DFT results

Co₃Al in Fm-3m, (110) surface plane, film thickness 4.0 Å; GGA-PBEsol; E_surf: 2.30 J/m²